DFT results

- rock-salt TiN in Fm-3m: optB88-vdW//rev-vdW-DF2 (remark: not checked against measurements) formation energy -1.9 eV per atom [experiment: formation enthalpy = -338 kJ/mol (fcc)]